r2SCAN+SOC gives the (100) surface of LaAg2Sn2 (I4/mmm) (4.5 Å film) a vacuum work function of 4.1 eV.
r2SCAN predicts that a (100) slab of ZnNiRh4 (≈13-Å-thick layer, indices in the ordered crystal's lattice basis) has a calculated energy band gap of 0.0 eV.
r2SCAN gives Pt_Ir in GaIr3La2 (R-3m, #166) (1 of 12 replaced) a N(E) within ~0.4 eV of EF of 0.516 states/eV per atom.
PBEsol predicts that Cu_Fe in pyrite-type FeF2 (1 of 16 replaced) has a net μ_spin per cell of 61 μB and a largest local magnetic moment (spin contribution) of 3.563 μB.
r2SCAN gives neutral Vac_Ga (site 1 of 5) in Ga7AuLa2 (P-4m2, #115) (simulation box of 30 atoms) a mean radial shift ⟨Δr⟩ of the defect's first neighbours (negative if inward) of -0.245 Å and a largest displacement of a host atom of 0.245 Å.
SG4 gives P_Ag in AlAgTe2 (I-42d, #122) (1 of 8 replaced) (remark: doubtful: it includes the strain energy of another functional's geometry) a ΔE_sub of 2.1 eV.
PBEsol predicts that MnCu3LiS4 (P-43m, #215) has a N(E) within ~0.4 eV of EF of 0.437 states/eV per atom, an electron spin polarization in an energy window around EF of 95.77 % and a largest local magnetic moment (spin contribution) of 2.790 μB.
r2SCAN gives Au substituting for Sn in SnZnCrSe4 (Imma) (1 in 4) a ΔE_sub of 1.1 eV.
EAM (force field) predicts that Al3Ni4Fe (Cmmm, #65) (remark: not the ground state) has a B0 of 101 GPa.
PBEsol predicts that Bi2Ba5O2 (C2/m, #12) has a hole eff. mass (directional harmonic avg.) of 0.978 m_0, an isotropic shear modulus μ (Hill approximation) of 12.39 GPa, a Young's modulus (Voigt–Reuss–Hill average) of 32.50 GPa, a Poisson's ratio (Voigt–Reuss–Hill average) of 0.311 and a speed of sound (longitudinal, polycrystalline) of 2.686 km/s.
r2SCAN+D3(BJ) predicts that La3LuO4Bi4S8 (I4mm) has a calculated energy band gap of 1.0 eV.
LDA gives neutral Te_i in Mo3S3Se2Te (P3m1, #156) (36-atom host supercell, chemical potentials taken from the elemental phases) (remark: doubtful: it includes the strain energy of another functional's geometry) an E_form of 2.3 eV.
r2SCAN predicts that Pb_Ga in GaCd2AgS4 (Pmn2_1, #31) (1 of 4 replaced) has a net μ_spin per cell of 1 μB and a largest local magnetic moment (spin contribution) of 0.174 μB.
PBEsol gives neutral In_Al (site 3 of 3) in Al5InAs6 (R3, #146) (24-atom host supercell, chemical potentials taken from the elemental phases) an E_form of 0.6 eV.
PBEsol predicts that Y4Zn3Ga (R-3m) has a cell length a of 4.983 Å and a c-axis lattice parameter of 24.44 Å.
SCAN+rVV10 predicts that HfP2O6F2 (P-3m1, #164) (remark: doubtful) has a hole eff. mass (directional harmonic avg.) of 2.117 m_0.
SG4 gives Bi_As (site 1 of 2) in Ca8As5Se (I-4, #82) (1 of 10 replaced) a N(E) within ~0.4 eV of EF of 0.407 states/eV per atom.
PBEsol+SOC predicts that a two-dimensional crystal of CrTiCl6 (remark: doubtful: the cell and its end members may not have kept one structure) has a mixing energy relative to isostructural CrCl3 and TiCl3 sheets of 17.49 meV per atom.
r2SCAN+D3(BJ) gives ordered TaW0.5Mo0.5S4 (Imm2, #44) a N(E) within ~0.4 eV of EF of 0.335 states/eV per atom.
LDA gives Mg4PtPdGe2 (P-6m2) a N(E) within ~0.2 eV of EF of 0.246 states/eV per atom.
r2SCAN+SOC gives V2P (Pnma, #62) a N(E) within ~0.4 eV of EF of 0.749 states/eV per atom.
OFR2 gives neutral N_C in Hf2CN (R3m, #160) (simulation box of 28 atoms) a N(E) within ~0.4 eV of EF of 0.312 states/eV per atom.
HSE06 gives AlWMoNb3 (Cm, #8) a calculated energy band gap of 0.0 eV.
HSE06 predicts that the (10-10) surface of ZrPdSi (P-62m) (17.1 Å film) (remark: doubtful: it includes the strain energy of another functional's geometry) has a surface energy per unit area of 2.4 J/m^2.
r2SCAN+rVV10 gives Co3Fe4 (R-3m, #166) a heat of formation of -0.2 eV/atom.
r2SCAN gives the Ir4LaB4(001) surface (P4_2/n, #86) (film thickness 5.9 Å) a surface energy per unit area of 2.1 J/m^2.
SevenNet-0 (machine-learned potential) gives Ru2CoTi3Si3 (Amm2, #38) an isotropic shear modulus μ (Hill approximation) of 39.32 GPa, a Young's modulus (Voigt–Reuss–Hill average) of 110.4 GPa, a highest zone-center phonon frequency of the computed cell of 425.0 cm-1, a Poisson's ratio (Voigt–Reuss–Hill average) of 0.404, a speed of sound (longitudinal, polycrystalline) of 6.152 km/s and a polycrystalline transverse sound velocity of 2.464 km/s.
r2SCAN+SOC predicts that the (10-10) surface of YRu2 (P63/mmc) (4.5 Å film) has a N(E) within ~0.2 eV of EF of 1.352 states/eV per atom.
LDA predicts that the (10-10) surface of MgPtSn (P-62m) (17.2 Å film) (remark: doubtful: it includes the strain energy of another functional's geometry) has a surface energy per unit area of 1.4 J/m^2.
PET-OMAD-S+D3(BJ) (machine-learned potential) gives ordered Cu2MgSi0.5Ge0.5S4 (Amm2, #38) a heat of formation of -0.8 eV/atom.
optB88-vdW predicts that neutral Vac_Sb in Sn3Mg4Ba2Sb (P-4m2, #115) (simulation box of 40 atoms) has a N(E) within ~0.4 eV of EF of 0.246 states/eV per atom.
PBEsol gives GaPt3Sr2Si4 (P-4m2, #115) a N(E) within ~0.4 eV of EF of 0.371 states/eV per atom.